DFT results

tungsten disilicide in I4/mmm, #139, vacancy-assisted Pt migration, substitutional on the W site, paired with V_W
functional: PBEsol on r2SCAN geometries
remark: not checked against measurements; may not be converged with the cell's size
solute–vacancy binding energy (positive = attractive): 0.41 eV